With DFT-PBEsol, we obtain for the C (diamond cubic) Σ17[001](410) STGB (remark: not checked against measurements) a specific grain boundary energy of 3.896 J/m2. With RPBE, we obtain for the asymmetric 21.8° grain boundary (1 -5 3)/(1 -17 5) (Σ21) in CsCl-type RuAl (remark: not checked against measurements; a lower structure may exist) an interfacial energy of the grain boundary of 1.53 J/m2. With DFT-r2SCAN, we obtain for the Σ75 (7-51)[11-2] symmetric tilt grain boundary in fluorite CoSi2 (remark: not checked against measurements; a lower structure may exist) an interfacial energy of the grain boundary of 1.218 J/m2 and an area-normalized excess volume of 0.13 Å. With DFT-r2SCAN, we obtain for the Σ29 (423)[11-2] symmetric tilt grain boundary in bcc Ta (remark: this method missed its lab check) an interfacial energy of the grain boundary of 1.345 J/m2 and an area-normalized excess volume of 0.11 Å. With DFT-r2SCAN, we obtain for the Σ33 (225)[1-10] symmetric tilt grain boundary in CsCl-type NiAl (remark: not checked against measurements; a lower structure may exist; may depend on the cell's size) an interfacial energy of the grain boundary of 1.01 J/m2 and an area-normalized excess volume of 0.26 Å. With RPBE, we obtain for the (10-11)[1-210] symmetric tilt grain boundary in AlB2-type TiB2 (remark: not checked against measurements) a specific grain boundary energy of 2.777 J/m2. Calculations on the Σ29 symmetric tilt GB with boundary plane (423) and rotation axis [11-2] in face-centred cubic Cu with DFT-PBEsol (remark: the same calculation in r2SCAN missed its lab check) yield a specific grain boundary energy of 1.019 J/m2. With DFT-PBEsol, we obtain for (11-24)[1-100] symmetric tilt grain boundary in hcp Os (remark: the same calculation in r2SCAN missed its lab check) a specific grain boundary energy of 2.555 J/m2. Calculations on the Σ29 (423)[11-2] symmetric tilt grain boundary in fcc Al with DFT-r2SCAN (remark: this method missed its lab check) yield an interfacial energy of the grain boundary of 0.658 J/m2 and an area-normalized excess volume of 0.38 Å. Calculations on the Σ3 (0001) twin boundary in corundum Al2O3 with DFT-PBEsol (remark: not checked against measurements) yield a specific grain boundary energy of 0.696 J/m2. Calculations on the Σ3 [1-10] asymmetric tilt CSL boundary joining the (22-1) and (001) planes in diamond-cubic germanium with DFT-PBEsol (remark: not checked against measurements) yield a specific grain boundary energy of 0.442 J/m2. Calculations on the Σ9 (110) twist grain boundary in bcc Nb with DFT-r2SCAN (remark: this method missed its lab check) yield an interfacial energy of the grain boundary of 0.555 J/m2 and an area-normalized excess volume of 0.11 Å.